1. Ta4C3 (space group R3m, No. 160): r²SCAN shear elastic modulus 174 GPa, modulus of elasticity 436 GPa
2. Cu2HgGeSe2S2 (space group C2, No. 5): r²SCAN shear elastic modulus 27 GPa, modulus of elasticity 71 GPa
3. Sr2RhO4 (space group I4/mmm): Meep, on r2SCAN wire-grid PER at 248 nm 20.0 dB, WGP transmission T (λ = 248 nm) 54 %
4. La2Pd6Sb (space group C2/m, No. 12): r²SCAN E_f -0.81 eV/atom
5. Sc2GeN (space group P63/mmc, No. 194): r²SCAN E_f -1.44 eV/atom
6. Y2CuGaGe2 (space group Imm2, No. 44): r2SCAN with spin-orbit coupling average spin splitting at the Fermi level (r2SCAN) 10 meV
7. Ba2AgScO4 (space group P4/mmm, No. 123): r²SCAN a-axis lattice thermal conductivity at 300 K (r2SCAN, phonon BTE) 3.80 W/(m K), lattice thermal conductivity along the b axis at 300 K (BTE, r2SCAN) 3.80 W/(m K), κ_L,c(300 K) from DFT (r2SCAN) + phonon BTE 2.53 W/(m K), mean free path above which phonons carry half of the heat at 300 K (Boltzmann transport, r²SCAN) 10.9 nm, direction-averaged phonon thermal conductivity of the isotopically pure crystal at 300 K from the Boltzmann transport equation with r2SCAN 3.38 W/(m K), four-phonon contribution to the total scattering rate of heat-carrying phonons at 300 K (BTE, r2SCAN) 11.6 %
8. AlTaO4 (space group C2/m, No. 12), temperature: 300, mass of: Al, mass: 181.0: Boltzmann equation in r2SCAN, with Al's mass set to 181 orientation-averaged phonon thermal conductivity at 300 K from the Boltzmann transport equation using r²SCAN and a modified mass for one element 13.36 W/(m K), maximum directional κ_L at 300 K from the r2SCAN phonon Boltzmann transport equation with one element's mass modified 16.01 W/(m K), minimum over directions of the lattice thermal conductivity κ_l at 300 K from r2SCAN Boltzmann transport with mass substitution on one element 11.37 W/(m K), lattice thermal conductivity anisotropy κ_max/κ_min at 300 K with one element's mass changed (BTE, r2SCAN) 1.41, κ_lat (avg., isotopically pure, 300 K, r2SCAN-BTE, mass of one element modified) 13.37 W/(m K), average phonon linewidth-to-frequency ratio at 300 K from the r2SCAN Boltzmann transport equation with the mass of one element modified 1.39 %
9. Ta3SiN (space group Cmcm), (131) surface: r²SCAN surface energy per unit area 2.04 J/m2
10. Sc2TiN3 (space group I4/mmm, No. 139): r2SCAN with the coupling to phonons r2SCAN electronic specific heat coefficient γ, including any spin-orbit correction 4.55 mJ/(mol K²)
11. Cu3TaTe2Se2(110) (space group Cmm2, No. 35): r²SCAN surface energy per unit area 0.41 J/m2
12. Y2CdGe2 (space group P4/mbm, No. 127): r²SCAN electron–phonon coupling constant times mean square phonon energy in r2SCAN 74 meV², ω_log (r2SCAN) 13.8 meV